r²SCAN+U run on MnBe₂BaF₈ (C2/m, monoclinic) finished: electron effective mass m* = 0.60 m₀
r²SCAN+rVV10 run on C16H10 (P21/c) finished: electron effective mass m* = 1.40 m₀